DFT results

formula	symmetry	functional	result
CaH4O2Br2	C2/m	MACE-MPA-0 (machine-learned potential)	enthalpy of formation -1.58 eV atom⁻¹
LaCoAl6	P4/mmm	HSE06	incompressibility 91 GPa
hexagonal Ge2Bi2Te5	P-3m1	r2SCAN+rVV10	volume per atom 31.2 A^3/atom
Pd4CuAu	C2/m	PET-OMAD-S (machine-learned potential)	Hill shear modulus 47.66 GPa; Young's modulus (Voigt–Reuss–Hill average) 131.5 GPa; Poisson's ratio (Hill) 0.380; longitudinal wave velocity of the polycrystalline aggregate 4.327 km/s; transverse elastic wave velocity in the polycrystal 1.905 km/s; elastic Debye temperature θD 262.8 K